Simulation summary

When RuZn13 in C2/m, No. 12 is calculated with r²SCAN, the mean Ru Bader volume is 17.0 Å^3 and the mean Zn Bader volume is 14.2 Å^3.
We ran r²SCAN on LaCoGa2 in Cmmm and found that its mean La Bader volume is 22.6 Å^3, its mean Co Bader volume is 16.0 Å^3 and its mean Ga Bader volume is 20.6 Å^3.
We ran r²SCAN on Ti6In2C in Fm-3m, No. 225 and found that its mean Ti Bader volume is 13.3 Å^3, its mean In Bader volume is 27.9 Å^3 and its mean C Bader volume is 14.2 Å^3.
When C7H3NO4Zn in Pna2_1, No. 33 is calculated with r²SCAN+rVV10, the mean Zn Bader volume is 9.9 Å^3, the mean C Bader volume is 8.6 Å^3, the mean O Bader volume is 15.5 Å^3, the mean N Bader volume is 13.4 Å^3 and the mean H Bader volume is 6.0 Å^3.